{"compound": "Fe2CoAl", "space_group": "F-43m", "method": "DFT (r2SCAN)", "ω_p,mid/ω_p,max (principal values)": 1, "α_sol (flat surface) [%]": 38, "visible light transmittance of a film 200 nm thick [%]": 0.00, "LSPR quality factor −ε′/ε″ (λ = 555 nm)": 0.12, "R(555 nm) [%]": 57, "reflectance difference between polarizations at 555 nm [points]": 0}
{"compound": "M'-type dysprosium tantalate", "method": "r²SCAN0", "remark": "4f moments left out", "net magnetic moment μ [Bohr magnetons per atom]": 0.00}
{"compound": "Sc₃O₄Br", "space_group": "Cmcm", "method": "DFT (r2SCAN)", "high-frequency relative permittivity": 4.39, "lowest zone-centre optical mode frequency [cm⁻¹]": 65, "highest zone-centre vibrational frequency including the LO shift [cm⁻¹]": 703}
{"compound": "GaNi₂Dy", "space_group": "Pna2₁", "method": "DFT (r2SCAN)", "volume per atom [Å^3/atom]": 15.6}
{"compound": "Al₃AgSb₂Te₂", "space_group": "P4̄m2", "method": "DFT (r2SCAN)", "density [g/cc]": 4.74, "E_compound − E_competing phases [meV/atom]": 15, "cohesion energy [eV per atom]": 3.24}
{"compound": "Pd₂La₂O₅", "space_group": "P4₂/m", "method": "DFT (r2SCAN)", "electronic part of the relative permittivity at the r²SCAN level": 6.57}
{"compound": "Ti₃InSe₆", "space_group": "Cm", "method": "r²SCAN+rVV10, from the optical spectrum", "plasma frequency of the Drude term [eV]": 2.18}
{"compound": "NaSb", "space_group": "P2₁/c", "system": "(101̄)-oriented surface", "method": "DFT (r2SCAN)", "γ_surf [J/m2]": 0.25}